Calculated properties

With DFT (LDA), we obtain for the (010) surface plane of NaCdSb in Pnma, orthorhombic (7.1 Å film) (remark: doubtful: it includes the strain energy of another functional's geometry) a surface energy of 0.50 J/m2.